DFT results

Calculations on CsTlK2I4 (cesium thallium potassium iodide) (P2/m) with HISS yield a cell volume per atom of 48 Å³ per atom.